First-principles data

scalar-relativistic Hartree-Fock gives a free pair of neutral osmium and iridium atoms (lowest electronic state found, relative to the separate atoms) (remark: not checked against measurements) an interaction energy (0.45 Å apart) of 7688.1 eV, an interaction energy (0.5 Å apart) of 5384.8 eV, an interaction energy (0.6 Å apart) of 2730.2 eV, an interaction energy (0.7 Å apart) of 1497.9 eV, an interaction energy (0.8 Å apart) of 857.8 eV and an interaction energy (0.9 Å apart) of 504.5 eV. PBEsol gives the band of the bend of NH bonded to Hf and N (mixed with the twist of NH2 bonded to Hf and N; one mode per cell) at the reacting site after the step N-HfCl3* + N2H4 → N-HfCl2(NHNH2)* + HCl (earlier: HfCl4 binds at N-H and loses Cl as HCl) on β-Si3N4(0001) with 6.0 NH2/nm² and 6.0 NH/nm² (1.5 nm² cell) (remark: such values missed their lab check in r2SCAN+rVV10; the product may have lower forms) a harmonic wavenumber of 1314 cm-1. r²SCAN ΔSCF on r²SCAN+rVV10 geometries predicts that a C atom (bonded to 3 H, and to 3 Mo of the surface) of intact adsorbed CH3 on bare Mo(110) (coverage 0.89 per nm²) has a core-level C 1s binding energy (from the Fermi level, calibrated to one measured line) of 284.18 eV. BEEF-vdW on rev-vdW-DF2 geometries gives an ordered monolayer of the thiol C4H10S (R-SH → RS* + H*, R = butyl, H* on a surface anion) on uncovered (0001) surface of the hexagonal phase of La2O3 (2.99 molecules per nm², 2 per cell) (remark: not checked against measurements; includes a rearrangement of the surface) a reaction energy per molecule (from the uncoated surface and the gas, negative if favourable) of -1.07 eV. HSE06-D3(BJ)//r²SCAN+rVV10 with a CCSD(T) cluster correction gives the etch step (*O)2SiF2 + HCl(g) + NH3(g) → (*O)SiClF2 + *OH + NH3(g) (HCl breaking the Si-O back bond, with NH3 as the proton's relay) on OH-terminated α-quartz SiO2(0001) (geminal silanols, 9.7 OH/nm²) (1.44 nm² cell) (remark: r2SCAN+rVV10 missed its lab check on barriers; a better way to the gas may need less; a higher saddle may lie on the way; a proton is already shared or passed in the adsorbed state; the saddle covers only a later part of the step) an overall barrier (largest rise from any state to a later one, desorption included) of 2.13 eV. ωB97X-D3(BJ) gives the abstraction reaction IrCl(CO)3 + CH3 → Ir(CO)3 + CH3Cl in the gas phase a Ir-Cl distance (reacting bond in the first reactant) of 2.33 Å, a Ir-Cl Mayer bond order (reacting bond in the first reactant) of 0.75 and a Hirshfeld charge on the Ir in the first reactant of 0.00 e. r2SCAN predicts that the recoil ejection of SiHCl2 from the surface of Si(110):H (1 H per top Si) + 2.4 HCl/nm² (kick along the outward normal to the group SiHCl2 as a whole, which has 1 Si-Si bond to the surface and whose Si lies 1.19 Å below the highest atom, 1.25 nm² cell at 0 K) (remark: this method missed its lab check on differences between elements' cohesive energies) has a frozen-atom removal energy (to take neutral SiHCl2 far away with every atom frozen) of 3.05 eV. CCSD(T)//ωB97X-D3(BJ) predicts that the gas-phase protolysis B(CH3)3 + CH3C(O)OH → B(CH3)2(OC(CH3)(O)) + CH4 (remark: the same calculation in ωB97M-V missed its lab check on activation energies) has an activation enthalpy at 298 K (from separated reactants, singlet path) of 28.8 kJ/mol. HSE06 ΔSCF on r²SCAN+rVV10 geometries predicts that an O atom (bonded to C and Hf, and to Hf of the surface; one of 2 alike) of intact adsorbed Hf(OiPr)4 on monoclinic HfO2(-111) hydroxylated to 2.3 bridged and 2.3 terminal OH groups/nm² (coverage 0.57 per nm²) (remark: not checked against measurements) has a core-level O 1s binding-energy shift (relative to O bonded to C and Hf in gaseous Hf(OiPr)4) of -0.15 eV. r2SCAN predicts that a Zn atom (bonded to 4 O; 3.58 Å from the defect) at an O vacancy (charge +2; the missing O was bonded to 1 Ga and 3 Zn; nearest metals Zn at 2.3 Å, Zn at 2.8 Å, Zn at 3.3 Å, Zn at 3.3 Å and Zn at 3.6 Å) in amorphous Ga-Zn mixed oxide with a molar Ga-to-Zn ratio of 1:2 (remark: such values missed their lab check; a learned potential made the glass; includes a lasting rearrangement of the glass) has a quadrupole coupling C_Q of ⁶⁷Zn of 36.8 MHz and a field-gradient asymmetry η of 0.66. HSE06 predicts that Ni on Y's site in rhombohedral YOF (space group R-3m) (with the pure elements as reservoirs) (remark: a hybrid suits this metal reservoir poorly; not checked against measurements) has a formation energy with Fermi level at valence band top (charge -2) of 15.21 eV. LAK on r²SCAN geometries predicts that an In atom (with a share of the trapped electrons; neighbours O at 2.10, 2.19, 2.23 and 2.28 Å; nearest metal Ga at 2.62 Å; 4.56 Å from the defect) at interstitial H (charge -1; as a hydroxyl; nearest metals Ga at 2.5 Å, Ga at 2.5 Å, Ga at 2.6 Å, Ga at 2.6 Å and Ga at 3.0 Å) in amorphous In-Ga mixed oxide with a molar In-to-Ga ratio of 1:5 (remark: such values missed their lab check, which had only other elements; a learned potential made the glass; metals trap two of the electrons, and in HSE06 such forms are almost never as stable as charge +1) has a quadrupole coupling C_Q of ¹¹⁵In of 339 MHz and a field-gradient asymmetry η of 0.36. HSE06 on r²SCAN geometries gives an O atom (neighbours Ga at 1.97 Å (which has 5 O), Zn at 2.01 Å (4 O), In at 2.19 Å (4 O), In at 2.27 Å (4 O); 2.77 Å from the defect) at an O vacancy with one H 3.5 Å away (charge 0; as H on metal; the missing O was bonded to 3 In; the metals nearest to the vacant site are In at 2.0 Å, In at 2.3 Å, In at 2.5 Å, In at 2.8 Å and Zn at 3.4 Å) in amorphous In-Ga-Zn oxide (In:Ga:Zn = 5:1:6) (remark: not checked against measurements; a learned potential made the glass; it may ionize in a larger cell; this form is never the stable one in HSE06) an isotropic ¹⁷O hyperfine coupling of -60.7 MHz, a principal ¹⁷O hyperfine value (smallest in size) of -48.1 MHz, a principal ¹⁷O hyperfine value (middle in size) of -48.9 MHz and a principal ¹⁷O hyperfine value (largest in size) of -85.0 MHz. CCSD(T) with measured sublimation enthalpies and rev-vdW-DF2's formation energy of the solid predicts that the reaction Ti(N(CH3)2)2Cl2(g) + 2 Al(CH3)3(g) + 3/2 H2(g) → TiAl(s) + Al(CH3)Cl2(g) + 2 CH3NCH2(g) + 5 CH4(g) has a reaction enthalpy at 298 K of -0.38 eV. rev-vdW-DF2 gives Al(CH3CH(CH2)CH3)I_ads → AlI_ads + CH3CH(CH2)CH3_ads on Al-terminated D023-ZrAl3(110) (remark: this method missed its lab check) an activation barrier from the adsorbed reactant of 0.49 eV. HSE06 predicts that the H interstitial at SiO2/polar GaN interfaces (1.8 Å into the amorphous SiO2 from interface 1, the Ga face, (0001), of GaN against SiO2, bonded to 1 O at charge +1, bonded to 1 Si at charge -1, Fermi level at the VBM of GaN, against H2 molecules) (remark: one site in one model; includes a wider rearrangement of the stack; the H stays a proton, with its electrons on the stack's own atoms; not checked against measurements) has a formation energy (charge 0) of 1.54 eV.